Computed values

When monoclinic Ba2 Ga2 Pd3 in C2/m is calculated with r²SCAN, the colour parameter L* is 73, the a* is 3, the b* is 2 and the CIELAB chroma is 4.

We ran r²SCAN on hexagonal C1 Sb1 Ti1 Zr1 in P-6m2 and found that its colour parameter L* is 78, its a* is 1, its b* is 13 and its CIELAB chroma is 13.

When hexagonal yttrium dialuminide in P6_3/mmc is calculated with r²SCAN, the colour parameter L* is 80, the a* is 1, the b* is 1 and the CIELAB chroma is 1.

We ran r²SCAN on orthorhombic Bi1 Zr5 in Cmmm and found that its colour parameter L* is 78, its a* is -2, its b* is -2 and its CIELAB chroma is 3.

We ran r²SCAN on Zr2Cu2Sn in Cmmm and found that its colour parameter L* is 77, its a* is 0.00, its b* is 1 and its CIELAB chroma is 1.

We ran r²SCAN on trigonal Nb7 S8 in P3m1 and found that its colour parameter L* is 75, its a* is -1, its b* is 0.00 and its CIELAB chroma is 1.

We ran r²SCAN on monoclinic Au1 Bi1 Ca4 in P2_1/m and found that its colour parameter L* is 70, its a* is 4, its b* is -1 and its CIELAB chroma is 5.

When tetragonal Ag4 La5 Ni1 in P4/mmm is calculated with r²SCAN, the colour parameter L* is 77, the a* is -5, the b* is 8 and the CIELAB chroma is 9.

When MgAu4Al2 in P63/mmc is calculated with r²SCAN, the colour parameter L* is 91, the a* is -1, the b* is 1 and the CIELAB chroma is 1.

When orthorhombic B4 Er1 Ni1 in Pbam is calculated with r²SCAN, the colour parameter L* is 68, the a* is 4, the b* is 0.00 and the CIELAB chroma is 4.

We ran r²SCAN on orthorhombic B4 V3 W3 in Amm2 and found that its colour parameter L* is 80, its a* is -1, its b* is 6 and its CIELAB chroma is 6.

When cubic Nb1 Zn7 in Fm-3m is calculated with r²SCAN, the colour parameter L* is 73, the a* is 1, the b* is -7 and the CIELAB chroma is 7.

We ran r²SCAN on orthorhombic Ca1 Ga1 Pt1 in Pnma and found that its colour parameter L* is 78, its a* is -7, its b* is 12 and its CIELAB chroma is 14.

We ran r2SCAN+rVV10 on BaRhBiAs in P4/nmm and found that its colour parameter L* is 73, its a* is 8, its b* is 8 and its CIELAB chroma is 11.

When rhombohedral Al2 Sc2 Zn15 in R-3m is calculated with r²SCAN, the colour parameter L* is 83, the a* is 1, the b* is -5 and the CIELAB chroma is 5.

When orthorhombic Au3 Pt1 Zn8 in Fmmm is calculated with r²SCAN, the colour parameter L* is 90, the a* is -1, the b* is 4 and the CIELAB chroma is 4.

When hexagonal Al1 C2 Cr4 In1 in P-6m2 is calculated with r²SCAN, the colour parameter L* is 77, the a* is 0.00, the b* is 8 and the CIELAB chroma is 8.

We ran r²SCAN on tetragonal Al2 Ir1 Mn2 Ni2 Pt1 in P-4m2 and found that its colour parameter L* is 74, its a* is 3, its b* is 4 and its CIELAB chroma is 5.

When Mg3Au4Ga2 in C2/m is calculated with r²SCAN, the colour parameter L* is 84, the a* is 7, the b* is 1 and the CIELAB chroma is 7.

We ran r²SCAN on orthorhombic As1 Sc2 Zn1 in Amm2 and found that its colour parameter L* is 67, its a* is -1, its b* is -3 and its CIELAB chroma is 3.

We ran r²SCAN on tetragonal Ga5 Hf2 in P4/mbm and found that its colour parameter L* is 80, its a* is -1, its b* is 3 and its CIELAB chroma is 3.

When Ho3Os in Pnma is calculated with r²SCAN, the colour parameter L* is 77, the a* is 0.00, the b* is 0.00 and the CIELAB chroma is 0.00.

When Ba2RhCu in P63/mmc is calculated with r2SCAN+rVV10, the colour parameter L* is 72, the a* is -2, the b* is -2 and the CIELAB chroma is 3.

We ran r²SCAN on monoclinic Ba2 N1 P2 Ru2 in C2/m and found that its colour parameter L* is 70, its a* is 3, its b* is 1 and its CIELAB chroma is 3.

When tetragonal Au7 Cu1 Ga2 Sb2 in I4/mmm is calculated with r²SCAN, the colour parameter L* is 90, the a* is -1, the b* is 7 and the CIELAB chroma is 7.

When tetragonal Cr2 Ge2 Th1 in I4/mmm is calculated with r²SCAN, the colour parameter L* is 75, the a* is 3, the b* is -2 and the CIELAB chroma is 4.

We ran r²SCAN on monoclinic Au4 Ba1 Ge2 in C2/m and found that its colour parameter L* is 79, its a* is -2, its b* is 5 and its CIELAB chroma is 5.

We ran r²SCAN on tetragonal Al4 Cu3 Pt1 Y2 in P-4m2 and found that its colour parameter L* is 79, its a* is 8, its b* is 15 and its CIELAB chroma is 17.

We ran r²SCAN on tetragonal Ca1 Ga3 Rh1 in I4mm and found that its colour parameter L* is 87, its a* is -3, its b* is 14 and its CIELAB chroma is 15.

We ran r²SCAN on tetragonal Ag1 La5 Ru2 in I4/mcm and found that its colour parameter L* is 82, its a* is 0.00, its b* is 3 and its CIELAB chroma is 3.

When tetragonal Ca1 Ir1 La2 Sr1 in P4/mmm is calculated with r²SCAN, the colour parameter L* is 79, the a* is -4, the b* is 8 and the CIELAB chroma is 9.

We ran r²SCAN on Hf3Ni2Ru in P4/mmm and found that its colour parameter L* is 73, its a* is 0.00, its b* is 5 and its CIELAB chroma is 5.